With HSE06, we obtain for a Co dopant on a Zn site (Co_Zn) in monoclinic Ba2ZnO3 in C2/c (1/4 substitution) a unit-cell parameter a of 5.876 Å, a unit-cell edge length b of 11.38 Å, a c of 12.53 Å, an avg. dopant–NN distance (4 neighbors) of 1.983 Å and a ΔV_atom/V_atom of -0.102 %.
With GAM, we obtain for triclinic Ta3S5 in P1 a formation energy of -0.60 eV/atom.
With PBEsol, we obtain for a (11-20) slab of rhombohedral Y4RuCu2Zn in R-3m (4.9 Å thick film) a N(E) within ~0.2 eV of E_F of 0.958 states/eV per atom.
With mBEEF, we obtain for a (100) slab of monoclinic In2Ga2S3Se3 in C2 (14.3 Å thick film) (remark: doubtful: it includes the strain energy of another functional's geometry) a surface energy per unit area of 0.22 J m⁻².
With optPBE-vdW, we obtain for Sr4IrPt3Si4 in I-42m (remark: doubtful: it includes the strain energy of another functional's geometry) a formation energy of -0.70 eV/atom.
Calculations on a (10-10) slab of hexagonal Ti2CuAl3 in P63/mmc (13.3 Å thick film) with r2SCAN yield a magnetic moment per atom of 0.30 Bohr magnetons per atom.
With PET-OMAD-S (machine-learned potential), we obtain for tetragonal V4Pt5Au in P4/mmm (remark: without LO-TO splitting) an ω_max(Γ) of 314 1/cm.
Calculations on a (10-11) slab of rhombohedral Ta6Zn7 in R-3m (12.8 Å thick film) with r2SCAN yield a surface energy per unit area of 2.59 J m⁻².
Calculations on a Nb dopant on a Bi site (Nb_Bi) in tetragonal scheelite bismuth vanadium tetraoxide in I41/a (1/4 substitution) with r2SCAN yield a unit-cell parameter a of 5.030 Å, a c of 11.37 Å, an avg. dopant–NN distance (8 neighbors) of 2.173 Å and a ΔV_atom/V_atom of -5.684 %.
Calculations on a neutral vacancy on the Al sublattice (V_Al) in tetragonal HfPd6Al in P4/mmm (supercell size: 32 atoms) with optPBE-vdW yield a N(E) within ~0.4 eV of E_F of 0.639 states/eV per atom.
With TASK, we obtain for an ultrathin sheet of monoclinic chlorothiodithiazyl chloride in P21 (1-layer) (remark: doubtful) an electron affinity (EA) of 4.23 eV.
Calculations on BeCdSnPbAs4 in C2 with r2SCAN yield a cell volume per atom of 25.9 Å3/atom.
Calculations on the (001) surface of NaCuZrTe3 in Pnma (5.4 Å film) with r2SCAN yield a surface energy per unit area of 0.25 J m⁻².
With HSE06, we obtain for an O dopant on a N site (O_N) (site 4 of 6) in orthorhombic Sc2In3AlN6 in Pmm2 (1/12 substitution) (remark: doubtful: the k-mesh, or the interpolation on it, may be too coarse) a calculated max. energy gap near E_F of 1.900 eV.
With PBEsol+SOC, we obtain for a (001) slab of monoclinic dicesium plutonyl tetrachloride in C2/m (5.9 Å thick film) an ionization energy of 5.62 eV.
With vdW-DF2, we obtain for a neutral vacancy on the O sublattice (V_O) (site 2 of 3) in monoclinic BaScAsO5 in C2/c (supercell size: 32 atoms) a calculated max. energy gap near E_F of 3.243 eV and a calculated energy separation between the highest filled and lowest empty states of 3.243 eV.